Simulation summary

TiAu4 (#87) | HSE | computed band gap 0.0 eV